With HSE, we obtain for ZnInGaO4 (zinc indium gallium oxide) (R3m, no. 160) (ordered approximation, O position with 1 Ga + 3 Zn in the first coordination shell) an on-site force constant of O along the softest direction of 13.5 eV/Å², a middle eigenvalue of the on-site force-constant matrix of O of 13.5 eV/Å² and an on-site force constant of O along the stiffest direction of 13.7 eV/Å².
With transition-state theory on optB88-vdW//r²SCAN+rVV10, we obtain for MoCl5 adsorbed on a full inhibitor layer of butanoic acid (bound by nPrCOOH + OH* → C4H7O2* + H2O; 3.4 per nm²), less one molecule per cell, on non-crystalline SiO2 with 4.1 surface OH groups per square nanometer (1.45 nm² of surface per supercell) (remark: not checked against measurements; one patch of a glass that a learned potential made; the slab has a lower form; with estimated vibrations) an Ea(molecular desorption, 400 °C) in the Arrhenius rate law of 1.27 eV, a log10(k_des/s⁻¹) for molecular desorption at 250 °C of 5.5, a log10(k_des/s⁻¹) for molecular desorption at 400 °C of 8.3 and a log10(k_des/s⁻¹) for molecular desorption at 550 °C of 10.0.